First-principles data

indium germanate (space group #227), conduction-band electrons / HSE06 with spin–orbit coupling / S at carrier concentration 1e+18 cm⁻³ and T = 900 K: -454 uV/K / S at carrier concentration 1e+19 cm⁻³ and T = 900 K: -260 uV/K / S at carrier concentration 1e+20 cm⁻³ and T = 900 K: -99 uV/K